crystal; symmetry; method; result
C12H12CdCl2N2O2; P-1; r2SCAN+rVV10; "C44 29.4 GPa; C55 14.7 GPa; C66 9.3 GPa; C14 0.2 GPa; C15 -1.7 GPa; C16 -0.9 GPa"
Co1 Ni1 P2 Ti4; Pm; DFT-r2SCAN; "Ti 3d PDOS at EF (states/eV/Ti atom) 0.84; Co 3d PDOS at EF (states/eV/Co atom) 0.56; Ni 3d PDOS at EF (states/eV/Ni atom) 0.34; P 3p PDOS at EF (states/eV/P atom) 0.083"
Rh2Ga2Ge; P-3m1; DFT-r2SCAN; "distance between the nearest rhodium and germanium atoms 2.51 Å; distance between the nearest rhodium and gallium atoms 2.52 Å"
Ga4 Ni2 Zn1; R-3m; DFT-r2SCAN; electronic density of states at the Fermi level N(EF) 0.40 per eV per atom
Au1 Ni2 Ta1; I-4m2; DFT-r2SCAN; "real permittivity ε′ at 633 nm 17; imaginary part of the dielectric function at 633 nm 26"
La8As4Se3S; R-3m; r2SCAN+rVV10; mean imaginary dielectric constant ε₂ due to interband transitions at wavelengths of 800 to 2500 nm 0.48
I6 Pb1 Sr2; C2/m; r2SCAN+rVV10; conduction-band effective mass 0.73 m₀
C2H4N6O; Pnn2; r2SCAN+rVV10; VB1–VB2 splitting 0.00 eV
Pd1 Se3 Sn4; Pm; r2SCAN+rVV10; "Pd 4d PDOS at EF (states/eV/Pd atom) 0.15; Sn 5s PDOS at EF (states/eV/Sn atom) 0.064; Sn 5p PDOS at EF (states/eV/Sn atom) 0.17; Se 4p PDOS at EF (states/eV/Se atom) 0.11"
Ga3 Si3 Y10; P-62m; DFT-r2SCAN; "distance between the nearest yttrium and silicon atoms 2.94 Å; distance between the nearest yttrium and gallium atoms 2.96 Å"
Cu5Mn2(PO4)4(OH)2; P-1; r2SCAN+U shifted to the HSE06 gap; "direct absorption onset at α = 1 μm⁻¹ 3.39 eV; computed excess of the optical onset over the energy gap 0.00 eV; direct absorption onset at α = 10 μm⁻¹ 3.50 eV; direct absorption coefficient at 589 nm 0.00 per μm; ideal solar cell efficiency for a 0.5 μm thick absorber with direct absorption only 1.7 %"
Br6 Cs2 Eu1 Li1; Fm-3m; DFT-HSE06; computed energy gap 1.40 eV